Crystal  Symmetry  Method  Remark  Net magnetic moment [μB/atom]
hexagonal intermetallic CoCu  P6₃/mmc  HSE12  -  0.97
monoclinic NiWO₄  -  r2SCAN+SOC  not the ground state  0.33